First-principles data

monoclinic MgSr₃GeP₄ in P2₁/c / r2SCAN / formation energy from the elements: -1.03 eV per atom
monoclinic Fe₃Mg₈Cu₉Sb₄O₂₇ in Cm / r2SCAN+U / volume per atom: 11.7 Å3/atom